First-principles data

When HfCl4 adsorbed on a full inhibitor layer of trichloro(propyl)silane (bound by Si(nPr)Cl3 + H* → SiC3H7Cl2* + HCl; 2.5 per nm²), less one molecule per cell, on amorphous HfO₂ surface bearing 6.7 OH groups per nm² (1.19 nm² supercell, gas pressure 10 Pa) is calculated with transition-state theory on ωB97M-V//r2SCAN+rVV10 (remark: not checked against measurements; one patch of a glass that a learned potential made; with estimated vibrations), the common logarithm of the fraction of sites occupied by the intact molecule at equilibrium at 250 °C, disregarding reactions is 0.0. When H2 adsorbed on TiN(111), with a full layer of O in the places of the next N, and H on one O in three, carrying the product of O-H* + CoCp(CO)2 → O-Co(CO)2* + CpH (0.93 nm² supercell, gas pressure 10 Pa) is calculated with transition-state theory on r2SCAN+rVV10 (remark: not checked against measurements; includes a rearrangement of the surface; the precursor's own reaction is doubtful), the common logarithm of the fraction of sites occupied by the intact molecule at equilibrium at 250 °C, disregarding reactions is -9.0. We ran transition-state theory on rev-vdW-DF2//r2SCAN+rVV10 on (2,4-dimethylpentadienyl)(ethylcyclopentadienyl)ruthenium adsorbed on a full inhibitor layer of ethanol (bound by EtOH → C2H5O* + ½ H2; 5.7 per nm²) on clean (0001) surface of ruthenium (1.57 nm² supercell, gas pressure 10 Pa) (remark: not checked against measurements; with estimated vibrations) and found that its common logarithm of the fraction of sites occupied by the intact molecule at equilibrium at 250 °C, disregarding reactions is -10.8. When bis(ethylcyclopentadienyl)ruthenium adsorbed on a full inhibitor layer of octylphosphonic acid (bound by OctPO3H2 → PC8H18O3* + ½ H2; 5.4 per nm²), less one molecule per cell, on clean (111) surface of copper (1.48 nm² supercell, gas pressure 10 Pa) is calculated with transition-state theory on optB88-vdW//r2SCAN+rVV10 (remark: not checked against measurements; the reference layer relaxed to a lower form; with estimated vibrations), the common logarithm of the fraction of sites occupied by the intact molecule at equilibrium at 250 °C, disregarding reactions is -8.9. We ran transition-state theory on r2SCAN+rVV10 on HfCl4 adsorbed on a full inhibitor layer of (dimethylamino)trimethylsilane (bound by SiMe3(NMe2) + H* → SiC3H9* + C2H7N; 3.4 per nm²) on Si(100)-(2×1) with one Si–OH and one Si–H per dimer and all Si–OH sites along the same edge of the row (1.18 nm² supercell, gas pressure 10 Pa) (remark: not checked against measurements; with estimated vibrations) and found that its common logarithm of the fraction of sites occupied by the intact molecule at equilibrium at 250 °C, disregarding reactions is -10.5. When tricarbonyl(trimethylenemethane)ruthenium adsorbed on a full inhibitor layer of (dimethylamino)trimethylsilane (bound by SiMe3(NMe2) + H* → SiC3H9* + C2H7N; 2.3 per nm²), less one molecule per cell, on hydroxylated rutile-type SnO₂(110) with 4.7 μ1-OH and 4.7 μ2-OH per nm² (1.29 nm² supercell, gas pressure 10 Pa) is calculated with transition-state theory on rev-vdW-DF2//r2SCAN+rVV10 (remark: not checked against measurements; sensitive to the slab's thickness; with estimated vibrations), the common logarithm of the fraction of sites occupied by the intact molecule at equilibrium at 250 °C, disregarding reactions is -8.8. We ran transition-state theory on HSE06-D3(BJ)//r2SCAN+rVV10 on dicarbonyl(cyclopentadienyl)(ethyl)ruthenium adsorbed on a full inhibitor layer of acetic acid (bound by AcOH + OH* → C2H3O2* + H2O; 3.4 per nm²) on amorphous SiO₂ surface bearing 4.1 OH groups per nm² (1.45 nm² supercell, gas pressure 10 Pa) (remark: not checked against measurements; one patch of a glass that a learned potential made; the slab has a lower form; with estimated vibrations) and found that its common logarithm of the fraction of sites occupied by the intact molecule at equilibrium at 250 °C, disregarding reactions is -7.6. We ran transition-state theory on optB88-vdW//r2SCAN+rVV10 on HfCl4 adsorbed on a full inhibitor layer of 1,2-ethanedithiol (bound by ethanedithiol → C2H5S2* + ½ H2; 3.4 per nm²), less one molecule per cell, on clean (110) surface of tungsten (1.48 nm² supercell, gas pressure 10 Pa) (remark: not checked against measurements; with estimated vibrations) and found that its common logarithm of the fraction of sites occupied by the intact molecule at equilibrium at 250 °C, disregarding reactions is 0.0. When tetrakis(dimethylamido)hafnium adsorbed on β-Si3N4(0001) with 6.0 Cl and 6.0 NH per nm² (1.50 nm² cell, gas at 10 Pa) is calculated with transition-state theory on HSE06-D3(BJ)//r2SCAN+rVV10 (remark: not checked against measurements), the common logarithm of the fraction of sites occupied by the intact molecule at equilibrium at 250 °C, disregarding reactions is -9.5. We ran transition-state theory on r2SCAN+rVV10 on H2 adsorbed on a full inhibitor layer of butyltrihydroxysilane (bound by Si(nBu)(OH)3 + OH* → SiC4H11O3* + H2O; 3.6 per nm²) on amorphous Al₂O₃ surface bearing 7.2 OH groups per nm² (1.11 nm² supercell, gas pressure 10 Pa) (remark: this method missed its lab check on layers' densities and losses; one patch of a glass that a learned potential made; the slab has a lower form) and found that its common logarithm of the fraction of sites occupied by the intact molecule at equilibrium at 250 °C, disregarding reactions is -7.7. When (cyclopentadienyl)trimethoxohafnium adsorbed on disordered RuO2 layer on Ru(0001), with 3.8 OH per nm² (a model of ruthenium's native oxide) (1.57 nm² cell, gas at 10 Pa) is calculated with transition-state theory on r2SCAN+rVV10 (remark: not checked against measurements; includes a change of the surface's moments; includes a rearrangement of the surface; one patch of a glass that a learned potential made), the common logarithm of the fraction of sites occupied by the intact molecule at equilibrium at 250 °C, disregarding reactions is 0.0.